First-principles data

## bare Mo(110), surface Mo atom (bonded to 10 Mo, and to C of the adsorbate; 0.1 Å above the adsorbate-free surface's top heavy atom) beside intact adsorbed HCHO, coverage 0.89 per nm²
RPBE ΔSCF on r²SCAN+rVV10 geometries results
Mo 3d5/2 BE (vs. E_F, one-point calibration to experiment): 227.76 eV
ΔBE(Mo 3d5/2) vs. the substrate peak: -0.14 eV

## OH-terminated amorphous SiO2 (4.1 OH nm⁻²), Mo atom (bonded to 5 Cl, and to O of the surface) of intact adsorbed MoCl5, areal coverage of 0.69 per square nanometer
r²SCAN ΔSCF on r²SCAN+rVV10 geometries results
remark: its lab check passed, but had no case like this; one small patch, and a learned potential made the glass; the surface is metastable, as it has a lower form; its calibration, in a metal, may not carry over; about the mean of a spin-split line; less sure for a transition metal in a compound
Mo 3d5/2 binding energy (referenced to the vacuum level of the adsorbate-free surface, calibrated to one measured line): 238.51 eV